Within PBEsol on HSE06 geometries, W on Hf's site next to interstitial H in monoclinic HfO2 (P21/c) (charge 0, spin 1/2, about C1 symmetry, nucleus: Hf with 7 O at 2.04 to 2.25 Å, 3.31 Å from the atom with the most spin) (remark: hardly checked against measurements for such a metal; the isotropic part lacks core polarization) is found to have an A_iso(¹⁷⁷Hf) of 7.54 MHz and a ¹⁷⁷Hf dipolar HFC A_dip (A∥ = A_iso + 2A_dip) of 0.38 MHz.
Within PBEsol on HSE06 geometries, a titanium–hydrogen defect pair (Ti_Hf–Hᵢ) in ordered Hf₀.₅Zr₀.₅O₂ (Pc, #7) (polar orthorhombic phase, Hf and Zr in alternate (001) planes, charge 0, spin 1/2, about C1 symmetry, nucleus: Hf with 7 O at 2.02 to 2.26 Å, 3.99 Å from the atom with the most spin) (remark: hardly checked against measurements for such a metal; the isotropic part lacks core polarization) is found to have an A_iso(¹⁷⁷Hf) of 1.86 MHz and a ¹⁷⁷Hf dipolar HFC A_dip (A∥ = A_iso + 2A_dip) of 0.15 MHz.